First-principles data

HSE06 hybrid DFT gives GaZnCuSe3 [Cm] a BTE-calculated a-axis lattice thermal conductivity κL at T = 300 K at the HSE06 level of 6.68 W/(m K), a b-axis lattice thermal conductivity at 300 K (HSE06, phonon BTE) of 7.61 W/(m K), a κL,c (300 K, BTE, HSE06) of 6.33 W/(m K), a mean free path above which phonons carry half of the heat at 300 K (Boltzmann transport, HSE06) of 121.7 nm, a mean phonon thermal conductivity κph at 300 K for isotopically pure material (Boltzmann transport, HSE06) of 7.02 W/(m K) and a four-phonon scattering fraction for heat-carrying phonons at 300 K (BTE, HSE06) of 12.3 %.

r2SCAN meta-GGA predicts that the (101) facet of Mo5Ge3 [I4/mcm] has a WF of 4.41 eV.

r2SCAN meta-GGA gives Pt6NbY [P4/mmm] a net magnetic moment μ of 0.00 μB per atom.

Boltzmann equation in r2SCAN predicts that LiNbO3-type magnesium metatitanate has a wave-like tunneling fraction of the lattice thermal conductivity at 600 K from the Boltzmann transport equation with r2SCAN of 14.31 %, a κph anisotropy ratio (max/min, 600 K, r2SCAN-BTE) of 1.07, a minimum principal component of κph(600 K) from the BTE at the r²SCAN level of 5.83 W/(m K), an average phonon linewidth-to-frequency ratio at 600 K from the Boltzmann transport equation with r2SCAN of 3.15 % and a κl,avg at T = 600 K (r²SCAN) of 6.09 W/(m K).